According to PBEsol, Li<sub>3</sub>PS<sub>3</sub>O in No. 8 (remark: doubtful: the cell and its end members may not have kept one structure) has a mixing enthalpy with respect to I-42m Li<sub>3</sub>PO<sub>4</sub> and I-42m Li<sub>3</sub>PS<sub>4</sub> of 27.19 meV/atom.

At the PBEsol level, Li<sub>3</sub>PS<sub>2</sub>O<sub>2</sub> in No. 42 (remark: doubtful: the cell and its end members may not have kept one structure) shows a mixing enthalpy with respect to I-42m Li<sub>3</sub>PO<sub>4</sub> and I-42m Li<sub>3</sub>PS<sub>4</sub> of 75.15 meV/atom.